Simulation summary

monoclinic double perovskite NbInSr2O6 | GW (G0W0 from r2SCAN) | theoretical bandgap energy 5.75 eV
HfCuGa (P63/mmc) | DFT (r2SCAN) | Fermi-level density of states 0.62 per eV per atom
Co16Nb6Si7 (No. 225) | DFT (r2SCAN) | average Bader volume per Nb atom 14.2 Å^3 | average Bader volume per Co atom 11.5 Å^3 | average Bader volume per Si atom 11.3 Å^3
Zn2Ag4Ca3 (No. 12) | DFT (r2SCAN) | C46 -1.6 GPa